DFT results

Within rev-vdW-DF2//r²SCAN+rVV10, trisilylamine adsorbed on clean GaN(101̄0) (coverage 1.01 per nm², intact) (remark: not checked against measurements; at best metastable, as a reacted form is lower in r2SCAN+rVV10) is found to have an E_slab+ads − E_slab − E_ads,free of -0.99 eV.
Within rev-vdW-DF2, Ir(EtCp)(chd) adsorbed on Ir(111) precovered with 5.6 NH per nm² (1.61 nm² cell, chd: 1,3-cyclohexadiene) (remark: this method missed its lab check on clean surfaces; the layer rearranges into a lower form than its reference; the search may have missed a lower arrangement of the layer) is found to have a chemisorption or physisorption energy (negative if bound) of -0.79 eV.
Within rev-vdW-DF2, Ru(PF₃)₅ on H-precovered Ru(0001) (7.5 H/nm²) (1.59 nm² cell) (remark: this method missed its lab check on clean surfaces) is found to have a chemisorption or physisorption energy (negative if bound) of -0.57 eV and a change in E_ads with respect to the pristine surface (positive = less strongly bound) of -0.07 eV.
Within optB88-vdW//rev-vdW-DF2, CH3OH adsorbed on Mo(321) precovered with 6.3 I per nm² (1.11 nm² cell) (remark: the same calculation in rev-vdW-DF2 missed its lab check on clean surfaces) is found to have a chemisorption or physisorption energy (negative if bound) of -0.78 eV and a change in E_ads with respect to the pristine surface (positive = less strongly bound) of 0.27 eV.
Within r²SCAN+rVV10, SiMe3(NHSiMe3) adsorbed on bare wurtzite ZnO(10-10) (coverage 0.54 per nm², intact) (remark: not checked against measurements; at best metastable, as a reacted form is lower in r2SCAN+rVV10) is found to have an E_slab+ads − E_slab − E_ads,free of -1.74 eV.
C₂H₂ surface species on a Ni₂Al₃(101̄1) slab with aluminum termination was studied in r²SCAN+rVV10//rev-vdW-DF2 (remark: the same calculation in rev-vdW-DF2 missed its lab check), where its chemisorption or physisorption energy (negative if bound) equals -3.10 eV and its formation energy relative to CH₄(g) and H₂(g) equals 1.81 eV.
SiH3N(C(CH3)(NCH(CH3)2))(CH(CH3)2) adsorbed on Co/Si-terminated CoSi2(110) was studied in r²SCAN+rVV10//rev-vdW-DF2 (remark: the same calculation in rev-vdW-DF2 missed its lab check; a lower, chelated state may have been missed; some starts fell apart, so it may be short-lived), where its chemisorption or physisorption energy (negative if bound) equals -0.99 eV.
Within optB88-vdW//rev-vdW-DF2, Rh(acac)(cod) adsorbed on Rh(111) precovered with 23.5 B per nm² (1.57 nm² cell, acac: acetylacetonate, cod: 1,5-cyclooctadiene) (remark: the same calculation in rev-vdW-DF2 missed its lab check on clean surfaces; the surface itself rearranges; an adsorbed state may be short-lived; the layer has a lower arrangement that the search missed; the search may have missed a lower arrangement of the layer) is found to have a chemisorption or physisorption energy (negative if bound) of -2.74 eV.
Ru(acac)2(CO)2 adsorbed on Al/Ru-terminated RuAl(110) (acac: acetylacetonate) was studied in RPBE//rev-vdW-DF2 (remark: the same calculation in rev-vdW-DF2 missed its lab check), where its chemisorption or physisorption energy (negative if bound) equals 0.20 eV and its formation energy relative to Ru(s), CH₄(g), H₂O(g) and H₂(g) equals 16.66 eV.
Mo(CO)₆ on (110)-oriented tetragonal MoSi₂ with a mixed Mo/Si terminating layer was studied in RPBE//rev-vdW-DF2 (remark: the same calculation in rev-vdW-DF2 missed its lab check), where its chemisorption or physisorption energy (negative if bound) equals 0.68 eV and its formation energy relative to Mo(s), CH₄(g), H₂O(g) and H₂(g) equals 12.44 eV.
Within RPBE-D3//r²SCAN+rVV10, CoCp2 adsorbed on fluorinated bixbyite Y2O3(111), with 3.1 bridging F per nm² (coverage 0.52 per nm², intact) (remark: not checked against measurements) is found to have an E_slab+ads − E_slab − E_ads,free of -1.13 eV.
Within rev-vdW-DF2, O2 adsorbed on Pt(111), with a quarter layer of O in fcc hollows (2×2) (coverage 0.94 per nm², intact) (remark: not checked against measurements) is found to have an E_slab+ads − E_slab − E_ads,free of -0.42 eV.
GaEt3 adsorbed on bare hexagonal La2O3(0001) (coverage 0.83 per nm², intact) was studied in HSE06-D3//r²SCAN+rVV10 (remark: not checked against measurements), where its E_slab+ads − E_slab − E_ads,free equals -2.12 eV.
MoO₂Cl adsorbed on the Si-terminated Mo₃Si(110) surface pre-covered by 11.8 O nm⁻² (1.35 nm² cell) was studied in rev-vdW-DF2 (remark: this method missed its lab check on clean surfaces; the surface itself rearranges; the layer rearranges into a higher form than its reference, and a lower one may exist; the layer has a lower arrangement that the search missed), where its chemisorption or physisorption energy (negative if bound) equals -3.79 eV.
NH₂ on P-dimer-terminated InP(100)-(2×2) with an H coverage of one per dimer (coverage 0.72 per nm², intact) was studied in HSE06-D3//r²SCAN+rVV10 (remark: not checked against measurements; the program warned about an electronic state; a self-trapped state could be lower; the gap nearly closes, so it's sensitive to the cell and method; at best metastable, as a reacted form is lower in r2SCAN+rVV10), where its E_slab+ads − E_slab − E_ads,free equals -1.45 eV.
Within rev-vdW-DF2//r²SCAN+rVV10, AlMe2(OiPr) adsorbed on 4H-SiC(0001), with one H on each top Si atom (coverage 1.02 per nm², intact) (remark: not checked against measurements; counts from the monomer, though the vapour can be largely dimers) is found to have an E_slab+ads − E_slab − E_ads,free of -0.46 eV.